Calculated properties

With PBEsol, we obtain for MnPdCoPt5 (Pmm2) a calculated VBM–CBM gap of 0.00 eV.